| Crystal | Case | Functional | Remark | Minimum Xe ion energy to give the threshold recoil (for any lasting damage) [eV] | Minimum electron energy to give the threshold recoil (for any lasting damage) [keV] |
|---|---|---|---|---|---|
| MoS2 | recoiling S atom, 2H polytype, bonded to 3 Mo, 150-atom cell at 0 K, at r2SCAN+rVV10's lattice, kicked along [-0.11 -0.89 1 -0.55], 104° from pointing at a bonded neighbour, on a line that passes 1.1 Å from the S atom 4.7 Å ahead | r2SCAN molecular dynamics | not checked against measurements; from the kinematics of one head-on collision with a free atom | 21.7 | 171 |
| tungsten(IV) selenide (WSe₂) | Se primary knock-on atom (PKA), 2H polytype, 3 W bonds, 150-atom cell, 0 K, lattice relaxed with r2SCAN+rVV10, recoil direction [-0.11 -0.89 1 -0.55], 104° from a bond, straight path passing 1.2 Å from the Se atom 4.9 Å ahead | r2SCAN molecular dynamics | not checked against measurements; may be off, as a trajectory didn't conserve energy well; from the kinematics of one head-on collision with a free atom | 12.2 | 314 |